Calculated properties

When LuV2 (space group No. 191) is calculated with r2SCAN, the volume is 18 Å³ per atom.
We ran r2SCANh on PbS3 (space group No. 11) (at 3 GPa) (remark: doubtful) and found that its calculated band gap is 0.3 eV.